## the gas-phase dissociation Hf(EtCp)(NMe2)3⁺ → Hf(NMe2)3 + EtCp⁺
ωB97M-V//ωB97X-D3(BJ) results
remark: not checked against measurements; a ground state's spin is unsure
dissociation energy at 0 K: 5.70 eV

## surface step SiHOC(CH₃)(CHC(CH₃)(O))* → SiOC(CH₃)(CHC(CH₃)(O))* + H* on the Ru(0001) surface
RPBE//rev-vdW-DF2 results
remark: not checked against measurements
reaction energy (each species adsorbed separately): -0.16 eV

## diamond-cubic Ge, substitutional Pb (PbGe), neutral
DFT-PBEsol results
remark: the host's gap nearly or wholly closes in this functional
on-site force constant of Pb (in any direction): 10.1 eV/Å²

## α-cristobalite SiO₂ (101) with silanol number αOH = 4.9 nm⁻² (single silanols), surface O atom (bonded to Si, and to W of the adsorbate; 0.3 Å below the adsorbate-free surface's top heavy atom) beside the adsorbed product of the step O-WCl4* + H2O → O-WCl3(OH)* + HCl (earlier: WCl5 binds at O-H and loses Cl as HCl), coverage 0.61 per nm²
r2SCAN+rVV10 results
remark: the product may have lower forms
bond length O-Si: 1.65 Å
bond length O-W (to the adsorbate): 1.87 Å

## AlN:Sc (8.33 cat%), layered hexagonal structure with the layers fixed flat, stress-free, one quasi-random Al44Sc4N48 cell
r2SCAN+rVV10 results
mean Bader charge of Al: 2.52 e
mean Bader charge of Sc: 1.88 e
mean Bader charge of N: -2.47 e

## gas-phase reaction MoH2Cp2 + SiH3NHSiH3 → MoH(N(SiH3)2)Cp2 + H2, second reactant: a molecular model of an imide bridge; surface modeled: silicon nitride
r2SCAN-D4//ωB97X-D3(BJ) results
remark: not checked against measurements
reaction enthalpy at 298 K: 4.5 kJ/mol

## gaseous Ni(C2Me2)(CO)3, name: (2-butyne)tricarbonylnickel
binary-encounter-Bethe (BEB) theory on Hartree-Fock orbitals with an ωB97M-V threshold results
remark: not checked against measurements; its ionization threshold is unsure; Hartree-Fock's electronic state may differ from DFT's
electron-impact ionization rate coefficient (Maxwellian electrons, kT = 2 eV): 4.4e-16 m³/s
electron-impact ionization rate coefficient (Maxwellian electrons, kT = 3 eV): 2.9e-15 m³/s
electron-impact ionization rate coefficient (Maxwellian electrons, kT = 5 eV): 1.8e-14 m³/s
electron-impact ionization rate coefficient (Maxwellian electrons, kT = 10 eV): 1e-13 m³/s

## gaseous WCl2Br3, name: tribromodichlorotungsten
ωB97X-D3(BJ) results
lowest Hirshfeld spin population on one Cl atom: -0.01
highest Hirshfeld spin population on one Cl atom: 0.08
lowest Hirshfeld spin population on one Br atom: 0.04
highest Hirshfeld spin population on one Br atom: 0.08

## pair of bare Ru(0001) and, as its reference, amorphous SiO₂ with 4.1 OH/nm², initial uptake of RuO4 after the inhibitor 2,2,6,6-tetramethyl-3,5-heptanedione (enol) (100 Pa; a layer with a one-molecule gap in each cell wherever it stays), precursor at 10 Pa
transition-state theory on optB88-vdW//r2SCAN+rVV10 (no better than guessing on published processes) results
remark: r2SCAN+rVV10 missed its lab check on sticking probabilities; first steps on ideal surfaces, not a film's selectivity; one patch of a glass that a learned potential made; the limits are for a further step that takes 1 s or no time; the slab has a lower form; this approach missed its lab check on selectivity; uptake on Ru(0001) is rough; uptake on SiO2 is rough
lower limit of log10 of the uptake rate on Ru(0001) over that on SiO2 (150 °C): 10.1
lower limit of log10 of the uptake rate on Ru(0001) over that on SiO2 (250 °C): 2.4
lower limit of log10 of the uptake rate on Ru(0001) over that on SiO2 (350 °C): 2.6
upper limit of log10 of the uptake rate on Ru(0001) over that on SiO2 (150 °C): 22.2
upper limit of log10 of the uptake rate on Ru(0001) over that on SiO2 (250 °C): 5.1
upper limit of log10 of the uptake rate on Ru(0001) over that on SiO2 (350 °C): 6.9

## gaseous IrCp(CO), name: carbonyl(cyclopentadienyl)iridium
ωB97M-V without VV10//ωB97X-D3(BJ) results
remark: not checked against measurements; a ground state's spin is unsure
mean static electronic polarizability: 16.0 Å³

## gaseous Al(CH3CH(CH3)O)I2
PBE0-D3(BJ) results
dipole moment: 1.52 D
HOMO energy: -7.75 eV
calculated HOMO-LUMO gap: 6.35 eV
zero-point energy: 264.1 kJ/mol
standard entropy at 298 K: 446 J/(mol K)

## otherwise H-covered Si(001)-2×1, reaction PH3(g) → PH2* + H* (dissociative adsorption; PH2 goes to the Si atom and H to the Ge atom) at the two atoms of one dimer (bare Si and bare Ge), 2.36 nm² cell
HSE06-D3(BJ)//r2SCAN+rVV10 results
remark: not checked against measurements
adsorption energy before reaction (negative if bound): -1.30 eV
reaction energy (from the separated reactants to the product): -2.19 eV

## boundary self-diffusion in fcc Rh along the Σ5 (310)[001] STGB
DFT (r2SCAN) results
remark: this method missed its lab check
formation energy of the Rh vacancy: 1.35 eV
formation energy of the Rh self-interstitial: 1.10 eV

## clean Cu(111) surface, surface Cu atom (bonded to 9 Cu, and to Sn of the adsorbate; level with the adsorbate-free surface's top heavy atom; one of 2 alike) beside reacted SnCl4 (split into Cl2Sn (on Cu) and 2 × Cl (on Cu)), coverage 1.14 per nm²
r2SCAN+rVV10 results
remark: other products may be lower
shortest bond length Cu-Cu: 2.45 Å
longest bond length Cu-Cu: 2.55 Å
bond length Cu-Sn (to the adsorbate): 2.72 Å

## amorphous hydrogenated silicon carbonitride (a-SiCN:H) containing 39 at.% hydrogen (Si₃₆N₂₂C₂₈H₅₄ model), reaction Si-CH3 + H2O → Si-OH + CH4 of one molecule with one Si-CH3 bond, at one 1.87 Å bond picked as typical, with the attacked Si bonded to 1 H and 3 C, and the leaving C to 3 H and 1 Si at angles of 105°, 113° and 114° to the bond
rev-vdW-DF2 on r2SCAN+rVV10 geometries results
remark: the same calculation in r2SCAN+rVV10 missed its lab check on reaction energies; the glass is a bond-switching model
reaction energy (from the free gas and the empty glass, with the by-product removed to the gas, negative if favourable): -1.16 eV

## HfSiO₄ (I4₁/amd, #141), P incorporated on the Si sublattice (PSi), net spin 0 μB at charge -1 and 1 μB at charge -2
DD-r2SCAN results
remark: it has rearranged away from the named sites; one charge is never the lowest (negative U); such values missed their lab check
vertical photoionization energy (electron release from charge -2): 3.20 eV
vertical emission energy if radiative (hole capture at charge -2): 5.39 eV

## [Cu(C₃H₄N₂)₂]+ (solvent: water), linear, singlet, ligand bound by 2 ring N, protonated at ring N ×2; ligand, in any protonation state: pyrazole
B3LYP-D4/C-PCM with 12 explicit outer waters results
mean bond length from Cu to the ligand's ring N: 1.892 Å
number of hydrogen bonds donated to the outer waters: 2
number of hydrogen bonds accepted from the outer waters: 1

## B1 MgO, Co interstitial (Coᵢ)
hybrid DFT (HSE06) results
remark: a lower state may be missing; less sure for a partly filled d or f shell; a charge may not be stable; the host's gap may be too narrow; this method missed its lab check
transition level above valence band (0/-1): 6.45 eV
transition level below conduction band (0/-1): 0.09 eV

## surface step CH₃C(CH₂)CH₃* + O* → CH₃C(CH₂)CH₂* + OH* on the (110) face of molybdenum
RPBE//rev-vdW-DF2 results
remark: not checked against measurements
reaction energy (each species adsorbed separately): 0.36 eV

## free-standing HfO₂ slab (parent phase: antipolar orthorhombic Pbca, orientation: (001), cation layers: 5), indexed on a 10.0 × 5.2 × 5.0 Å cell, bare
r2SCAN+rVV10 results
remark: not checked against measurements; the k-mesh can miss a band edge
electron affinity (from the bulk band edge, mean of both faces): 2.93 eV

## gas-phase electron-impact dissociative ionization e + ZnH(SH) → Zn(SH)⁺ + H + 2e
CCSD(T)//ωB97X-D3(BJ) results
remark: not checked against measurements
thermochemical threshold energy at 0 K: 11.49 eV

## amorphous InZnO_x (In/Zn = 1/2), In atom (neighbours O at 2.04, 2.11, 2.16 and 2.29 Å; nearest metal Zn at 2.83 Å; 2.13 Å from the defect) with the most spin in its sphere at an O vacancy (charge +1; the missing O was bonded to 4 In; nearest metals In at 1.9 Å, In at 2.1 Å, In at 2.5 Å, Zn at 2.9 Å and In at 2.9 Å)
HSE06 on r2SCAN geometries results
remark: a learned potential made the glass; it may ionize in a larger cell; this form is never the stable one in HSE06
net s spin on the atom (in its PAW sphere): 0.072 electrons
net p spin on the atom (in its PAW sphere): 0.051 electrons
net d spin on the atom (in its PAW sphere): 0.010 electrons

## V on Rh(100) in pseudomorphic registry
DFT-PBEsol results
remark: the same calculation in r2SCAN+rVV10 missed its lab check on wetting; the program warned about an electronic state
binding energy per atom of the first monolayer against free atoms (positive if bound): 6.09 eV

## gas-phase reaction WF4 → WF3 + F
a collision-limit estimate on CCSD(T)//PBE0-D3(BJ) results
remark: not checked against measurements
log10 of an upper bound on the high-pressure rate constant in s⁻¹ (200 °C): -40.2
log10 of an upper bound on the high-pressure rate constant in s⁻¹ (300 °C): -30.1
log10 of an upper bound on the high-pressure rate constant in s⁻¹ (400 °C): -23.1